First-principles data

When hexagonal zinc monoxide in P6422 is calculated with r2SCAN, the calculated band gap E_g is 0.78 eV. As measured, ZnO (wurtzite, P63mc) has a band gap of 3.4 eV (300 K).